| formula | symmetry | system | functional | remark | sum of Cd atomic spin populations [electrons] | sum of Ga atomic spin populations [electrons] | sum of P atomic spin populations [electrons] |
|---|---|---|---|---|---|---|---|
| zinc-blende GaP | F-43m | Cd on Ga's site next to a vacancy of P, charge +1, spin 1/2, about Cs symmetry | HSE06 | this charge is never the stable one | 0.13 | 0.63 | 0.24 |